Task: estimate the HSE06 + spin-orbit coupling result for holes in Be<sub>2</sub>Ge<sub>2</sub>As<sub>3</sub>P [C2, monoclinic].
Answer: (S²σ/τ)_max at T = 300 K subject to abs(S) ≥ 100 μV/K 6.8 ×10¹⁰ W/(m K² s) and (S²σ/τ)_max at T = 600 K subject to abs(S) ≥ 100 μV/K 28 ×10¹⁰ W/(m K² s)